Simulation summary

RPBE run on diffusion of the interstitial H along the Σ5 (310)[001] symmetric tilt grain boundary in CsCl-type RhAl (remark: not checked against measurements) finished: defect segregation energy, E_seg, from the RhAl bulk to the boundary (negative for attraction) = -1.30 eV